Calculated properties

crystal & space group & system & functional & remark & result \\
\hline
hexagonal ZrP & P63/mmc & - & optB88-vdW//rev-vdW-DF2 & not checked against measurements & harmonic Gibbs free energy of formation at 200 °C from solid Zr and black phosphorus -1.424 eV atom⁻¹; harmonic Gibbs free energy of formation at 300 °C from solid Zr and black phosphorus -1.417 eV atom⁻¹; harmonic Gibbs free energy of formation at 400 °C from solid Zr and black phosphorus -1.410 eV atom⁻¹ \\
a-In-Ga-Zn-O (In:Ga:Zn = 10:1:1) containing an H_i defect & - & q = -1, H–In = 1.85 and 2.28 Å, nearest O at 2.57 Å from H & DFT-r2SCAN & a learned potential made the glass; this method's wavenumbers just missed their lab check & frequency of the highest harmonic H mode 1333 cm^-1; Bader atomic charge of H -0.45 e \\
hydroxylated monoclinic HfO$_2$(-111) with terminal and bridging OH densities of 2.3 and 2.3 nm⁻² respectively & - & band of the O-H stretch of hydrogen-bonded OH bonded to two Hf (2 modes per cell) at the reacting site before the step O-H* + SiMe3(NMe2) → O-SiMe3* + HNMe2, lateral cell size 1.3 nm² & DFT-PBEsol & not checked against measurements & infrared band strength per cell for out-of-plane polarisation 91 km/mol \\
bulk solid phase of LaF$_3$ & P-3c1 & etch reaction LaF3(s) + Hacnac(g) → LaF2(acnac)(g) + HF(g) (acnac = 4-iminopent-2-en-2-olate) & HSE06-D3(BJ)//r2SCAN+rVV10 & only r2SCAN+rVV10 has a lab check's verdict & overall ΔE per removed atom 4.32 eV \\
organosilicate glass (SiCOH) with CH2 as a quarter of its bridges (modelled as Si32C16O48H32) & - & one H2 molecule, at one cell's bottleneck, in a ring of 9 Si, 3 C and 6 O atoms, centred 1.06 Å from the nearest atom of the undisturbed glass, closest contact H to H 1.94 Å, at the transition state & r2SCAN+rVV10 & the glass is a bond-switching model & largest harmonic wavenumber of the guest species with the host immobilized 4410 cm^-1; harmonic vibrational frequency of the guest's 2nd highest mode with the glass atoms frozen 560 cm^-1; 3rd highest harmonic vibrational wavenumber of the guest in the rigid glass 460 cm^-1; 4th highest guest harmonic frequency in the frozen-host approximation 420 cm^-1; 5th highest guest harmonic frequency in the frozen-host approximation 320 cm^-1 \\
the reaction NH2* → NH* + H* on Si-terminated NiSi2(111) & - & - & harmonic transition-state theory on RPBE//rev-vdW-DF2 & - & log10 of the forward rate coefficient in s⁻¹ at 200 °C -5.3; log10 of the forward rate coefficient in s⁻¹ at 300 °C -2.3; log10 of the forward rate coefficient in s⁻¹ at 400 °C -0.1; log10 of the backward rate constant in site⁻¹ s⁻¹ at 300 °C and unit coverages 6.9 \\
a layer of atomic N on the Ru(0001) surface & - & 5.2 N atoms/nm² & BEEF-vdW on rescaled rev-vdW-DF2 geometries & the same calculation in rev-vdW-DF2 missed its lab check on pure metals & mean adsorption energy per N atom (N taken from gaseous NH3 minus 3/2 H2, negative if exothermic) 0.08 eV \\
surface reaction RhCl(CO)$_2$(ads) + Si(ads) → Rh(CO)$_2$(ads) + SiCl(ads) on Rh(111) & - & - & r2SCAN+rVV10//rev-vdW-DF2 & this method puts whole depositions too far uphill; the slab's lower magnetic state isn't used & reaction energy for separately adsorbed reactants and products -0.30 eV \\
AlN & P6$_3$mc & N primary knock-on atom (PKA), wurtzite, coordinated by 4 Al, 192-atom supercell at 0 K, recoil direction about 3° from [000-1] and 3° from the direction to a bonded neighbor, impact parameter 0.1 Å with the Al atom 1.9 Å ahead, single trajectory at a recoil energy of 117 eV & r2SCAN molecular dynamics & - & PKA displacement magnitude Δr(t = 25.8 fs) 0.93 Å; PKA displacement magnitude Δr(t = 38.68 fs) 1.86 Å; PKA displacement magnitude Δr(t = 58.77 fs) 2.11 Å; PKA displacement magnitude Δr(t = 88.09 fs) 1.07 Å; PKA displacement magnitude Δr(t = 130.71 fs) 0.31 Å; PKA displacement magnitude Δr(t = 196.79 fs) 0.86 Å \\
RuSi & Pm-3m & - & r2SCAN + defect scattering theory & not checked against measurements; may not be converged with the cell's size & vacancy resistivity per at.% of Ru in excess of stoichiometry, dilute limit, for vacant Si sites 18.6 μΩ·cm; vacancy resistivity per at.% of Si in excess of stoichiometry, dilute limit, for vacant Ru sites 7.98 μΩ·cm \\
CH$_3$* on Ir(111) & - & simulation cell of 1.03 nm² in the surface plane & RPBE//rev-vdW-DF2 & at best metastable in rev-vdW-DF2; a forced packing, past saturation & average adsorption energy per adsorbate at a coverage of 13.6 nm⁻² (negative if bound) -0.14 eV \\
adsorbed SiH$_2$ on clean anatase-TiO$_2$(101) & - & molecular adsorbate, areal density 0.86 nm⁻² & r2SCAN+rVV10 & not checked against measurements; the gap nearly closes, so it's sensitive to the cell and method & energy of adsorption, negative when adsorption is favorable -4.07 eV \\
YAG (Y3Al5O12) & Ia-3d & interstitial Ta, with the pure elements as reservoirs & DFT-HSE06 & a lower state may be missing; a hybrid suits this metal reservoir poorly; not checked against measurements & formation energy at the VBM for charge state -1 16.52 eV \\
a free-standing (110) film of 12 cation layers cut from polar orthorhombic (Pca21) Hf0.5Zr0.5O2 & - & polar axis c, Hf and Zr in alternate planes, bare & one-shot HSE06 on r2SCAN+rVV10 orbitals and geometries & this method missed its lab check; the k-mesh can miss a band edge & depth of the bulk valence band maximum below the average of the two surface vacuum levels 6.91 eV \\
gaseous [Mo(OH)4]2 & - & - & r2SCAN-D4//PBE0-D3(BJ) & a ground state's spin is unsure & energy of the broken-symmetry singlet relative to the quintet -0.9 kJ/mol \\
bare TiN(100) slab & - & reaction RuO4 → RuO3* + O* at a full inhibitor layer of 1,3-dimethylimidazol-2-ylidene (bound by IMe → C5H7N2* + ½ H2; 3.4 per nm²), less one molecule per cell,, 1.78 nm² periodic slab, gas held at 10 Pa & transition-state theory on rev-vdW-DF2//r2SCAN+rVV10 & not checked against measurements; from a constrained structure, not a true saddle; its electronic state is in doubt; other bonds change too; with estimated vibrations & log k$_b$ (base 10, backward reaction, s⁻¹) at 250 °C 3.0; log10 of the reaction probability per impingement at T = 250 °C 0.0 \\
HF adsorbed on silicon (100)-(2×1) terminated with one F per dimer atom & - & molecular adsorbate, areal density 0.85 nm⁻² & RPA@PBEsol//r2SCAN+rVV10 & not checked against measurements & energy of adsorption, negative when adsorption is favorable -0.27 eV \\
reaction AsH$_2$(SH)(g) → AsH(SH)(g) + H(g) & - & - & B2GP-PLYP-D3(BJ)//ωB97X-D3(BJ) & not checked against measurements & D_0 2.78 eV \\
amorphous mixed oxide of indium, gallium and zinc in the atomic proportions 3:1:1 & - & H atom (neighbours In at 1.86 Å (which has 4 O), Zn at 2.05 Å (3 O); nearest O at 2.73 and 2.82 Å) at an O vacancy holding two H (charge +2; as one H on metal and a hydroxyl; the missing O was bonded to 2 In and 2 Zn; nearest metals In at 2.0 Å, Zn at 2.2 Å, In at 2.4 Å, Zn at 2.7 Å and Zn at 3.1 Å) & DFT-r2SCAN & such values missed their lab check, which had only other elements; a learned potential made the glass & ²H QCC (C_Q) 0.038 MHz; EFG asymmetry parameter η 0.51 \\
two-atom system of uncharged Mn and Fe in free space & - & lowest state found, E(AB) − E(A) − E(B) & scalar-relativistic ωB97M-V & not checked against measurements & interatomic potential energy U(r) at r = 0.2 Å 11813.5 eV; interatomic potential energy U(r) at r = 0.25 Å 7156.2 eV; interatomic potential energy U(r) at r = 0.3 Å 4588.4 eV; interatomic potential energy U(r) at r = 0.35 Å 3107.6 eV; interatomic potential energy U(r) at r = 0.4 Å 2201.5 eV; interatomic potential energy U(r) at r = 0.45 Å 1568.9 eV \\
wurtzite OZn & - & pair made of N at the O position and the H interstitial, charge +1, spin 1/2, about Cs symmetry, nucleus: Zn with 3 O at 1.96 to 1.98 Å and 1 N at 1.98 Å, 1.98 Å from the atom with the most spin, mean of 2 alike & PBEsol on HSE06 geometries & the isotropic part lacks core polarization & a$_{iso}$(⁶⁷Zn) -16.3 MHz; axial hyperfine parameter b(⁶⁷Zn) (where A∥ = a + 2b) -2.77 MHz \\
the gas-phase reaction Nb(OEt)5 + SiH4 → NbH(OEt)4 + SiH3(OEt) & - & - & transition-state theory on ωB97M(2)//PBE0-D3(BJ) & not checked against measurements; the saddle lies below the separated products; a lower saddle may have been missed & base-10 logarithm of the per-molecule reaction rate in s⁻¹ at 200 °C and p(co-reactant) = 100 Pa -1.7; base-10 logarithm of the per-molecule reaction rate in s⁻¹ at 300 °C and p(co-reactant) = 100 Pa -1.1; base-10 logarithm of the per-molecule reaction rate in s⁻¹ at 400 °C and p(co-reactant) = 100 Pa -0.6 \\
clean W(110) surface & - & reaction HfCl4 → HfCl3* + Cl* at a full inhibitor layer of hexafluoroacetylacetone (enol) (bound by Hhfac → C5HO2F6* + ½ H2; 2.0 per nm²), 1.48 nm² periodic slab, gas held at 10 Pa & transition-state theory on optB88-vdW//r2SCAN+rVV10 & not checked against measurements; an unconfirmed saddle; with estimated vibrations & log k$_b$ (base 10, backward reaction, s⁻¹) at 250 °C 11.7; log10 of the forward turnover frequency in s⁻¹ at 250 °C, neglecting the reverse reaction 4.1 \\
Σ13 (320)[001] symmetric tilt grain boundary in bcc Mo & - & - & LAK + Landauer transport & the same calculation in r2SCAN missed its lab check & RA 0.724 fΩ m²; average reflection probability R 45.4 %; ballistic Landauer conductance per unit area 0.6269 ×10¹⁵ S/m² \\
borophosphosilicate glass (BPSG) with 3 B and 2 P atoms per 14 Si atoms (Si$_{28}$B$_6$P$_4$O$_{75}$ cell) & - & one Ne atom, transition-state geometry, one cell's bottleneck, ring composition 4 Si, 1 B, 2 P, 7 O, center 2.02 Å from the nearest unperturbed host atom, shortest guest–host distance 2.41 Å (Ne–O) & r2SCAN+rVV10 & the glass is a bond-switching model; the top is approximate, as no saddle converged & largest harmonic wavenumber of the guest species with the host immobilized 250 cm^-1; harmonic vibrational frequency of the guest's 2nd highest mode with the glass atoms frozen 210 cm^-1 \\
cyclic adsorbate cyclo[CH$_2$CH$_2$CH$_2$CH$_2$CH$_2$CH] on a Ni(111) slab & - & - & optB88-vdW//rev-vdW-DF2 & the same calculation in rev-vdW-DF2 missed its lab check & E$_{form}$ using CH$_4$ gas and H$_2$ gas as references 3.92 eV \\
α-quartz O$_2$Si & P3$_2$21 & pair made of Ga at the Si position and N at the O position, charge -1, spin 1/2, about C1 symmetry, nucleus: Ga with 3 O at 1.81 Å and 1 N at 1.87 Å, part of the defect, 1.87 Å from the atom with the most spin & r2SCAN on HSE06 geometries & the isotropic part lacks core polarization; in a test radical the isotropic part was over 25% off the all-electron value & Fermi contact term for ⁶⁹Ga -140 MHz; dipolar hyperfine coupling T(⁶⁹Ga) (A∥ = A$_{iso}$ + 2T) 4.25 MHz \\
amorphous indium-gallium oxide (3:1 In:Ga) & - & In atom (bonded to 6 O and 1 H; to 6 O without the defect; 1.91 Å from the defect) at interstitial H (charge -1; as H on metal; nearest metals In at 1.8 Å, In at 1.9 Å, Ga at 2.8 Å, Ga at 3.0 Å and Ga at 3.7 Å) & LAK on r2SCAN geometries & such values missed their lab check, which had only other elements; a learned potential made the glass; usually not the lowest form at this charge & ¹¹⁵In NQCC (C_Q) 137 MHz \\
CH$_3$Cl* dissociation to CH$_3$* + Cl* over Si-terminated TiSi(210) (lattice constants b < c < a) & - & - & harmonic transition-state theory on optB88-vdW//rev-vdW-DF2 & the same calculation in rev-vdW-DF2 missed its lab check on barriers & log10 of the forward rate coefficient in s⁻¹ at 200 °C 3.7; log10 of the forward rate coefficient in s⁻¹ at 300 °C 5.4; log10 of the forward rate coefficient in s⁻¹ at 400 °C 6.5; log10 of the backward rate constant in site⁻¹ s⁻¹ at 300 °C and unit coverages -4.7; log10 of the reactive uptake coefficient per gas-surface collision at T = 300 °C -3.7 \\
gas-phase negative ion formation via e⁻ + PtOF$_2$ → PtOF + F⁻ & - & - & r2SCAN-D4//ωB97X-D3(BJ) & not checked against measurements; a ground state's spin is unsure & minimum energy thermochemically required for the reaction at 0 K -0.23 eV \\
amorphous indium-zinc oxide (1:1 In:Zn) & - & In atom (bonded to 5 O; 2.74 Å from the defect) at an O vacancy holding one H (charge +1; as H on metal; the missing O was bonded to 3 In and 1 Zn; nearest metals Zn at 2.0 Å, In at 2.2 Å, In at 2.2 Å, In at 2.7 Å and Zn at 3.3 Å) & DFT-r2SCAN & not checked against measurements; a learned potential made the glass; without the cell's charged background, about 0.2 eV higher per unit of positive charge; with the core hole its sign may differ & initial-state indium 1s core-electron binding energy minus its mean value in the film without defects 0.68 eV; defect-induced initial-state shift in the In 1s binding energy of the same atom 0.31 eV \\
gas-phase reaction NbCl5 + NH3 → NbCl4(NH2) + HCl & - & - & CCSD(T)//PBE0-D3(BJ) & not checked against measurements & heat of reaction at 298 K (ΔH, negative if exothermic) 12.2 kJ mol⁻¹ \\